Computed values

| crystal | space group | functional | remark | result |
|---|---|---|---|---|
| Cu(110) on top of TiO2(110) [P4_2/mnm], lattice match 2 | - | r2SCAN+rVV10 | - | smallest cross-interface atomic separation 1.96 Å; interface dipole barrier -0.720 eV |
| Na(110) on top of Nb2O5(100), lattice match 2 | - | r2SCAN+rVV10 | this method failed a lab check: work of separation | work per unit area to separate the interface into two free surfaces 1.30 J/m^2 |
| PbS(110) on top of tetragonal PbTiO3(100), lattice match 2 | - | r2SCAN+rVV10 | - | work per unit area to separate the interface into two free surfaces 0.871 J/m^2; smallest cross-interface atomic separation 2.52 Å; interface dipole barrier -0.0451 eV |
| cubic ZnS(110)/Bi2Sn2O7(110) junction | - | r2SCAN+rVV10 with HSE06 band edges | - | valence band discontinuity ΔEv (positive if higher in ZnS) 1.05 eV; conduction band discontinuity ΔEc (positive if higher in ZnS) 0.944 eV |
| Ti(10-11) on top of Al(100), lattice match 4 | - | r2SCAN+rVV10 | - | work per unit area to separate the interface into two free surfaces 3.91 J/m^2; smallest cross-interface atomic separation 2.71 Å; work function difference (Ti minus Al) -0.349 eV |
| F-43m AlP(111)A on P-3m1 La2O3(0001) | - | r2SCAN+rVV10 with HSE06 band edges | - | valence band discontinuity ΔEv (positive if higher in AlP) 2.59 eV; conduction band discontinuity ΔEc (positive if higher in AlP) -0.424 eV |
| Ar(111)/MoSe2(0001) junction | - | r2SCAN+rVV10 with HSE06 band edges | - | valence band discontinuity ΔEv (positive if higher in Ar) -5.61 eV; conduction band discontinuity ΔEc (positive if higher in Ar) 3.40 eV |
| Cmcm Gd3NbO7(100) on Cmcm Ta3N5(001) | - | r2SCAN+rVV10 | - | work per unit area to separate the interface into two free surfaces 2.31 J/m^2; smallest cross-interface atomic separation 2.01 Å; interface dipole barrier -2.50 eV |
| P-3m1 SnSe2(0001) on P-1 CaGe2O5(100) | - | r2SCAN+rVV10 with HSE06 band edges | - | valence band discontinuity ΔEv (positive if higher in SnSe2) 2.19 eV; conduction band discontinuity ΔEc (positive if higher in SnSe2) -1.22 eV |
| Mg3ZnTe4 | P-43m | r²SCAN | - | magnetic moment 0.0 μ_B/atom |
| Sr2Si(100) on top of K2PtCl4(001) | - | r2SCAN+rVV10 | - | work per unit area to separate the interface into two free surfaces 0.856 J/m^2; smallest cross-interface atomic separation 2.77 Å; interface dipole barrier 0.676 eV |
| monolayer WSi2N4/Ir(111) interface | - | r2SCAN+rVV10 | - | work per unit area to rigidly separate the interface 0.501 J/m^2; vertical separation dz at the interface 3.27 Å; work function Φ of the contact 5.59 eV; shift of the vacuum level caused by the 2D overlayer -0.926 eV |